Calculated properties

1. TaLaPbSrO6 [No. 8]: HSE06 hybrid DFT E_form -2.8 eV/atom
2. Cs4Sr4P2BiAs [I4mm]: mBEEF E_form -0.9 eV/atom
3. Ga3AlN3P [P3m1]: r2SCAN meta-GGA E_form -0.5 eV/atom
4. RhCa2 [No. 225]: r2SCAN meta-GGA E_form -0.2 eV/atom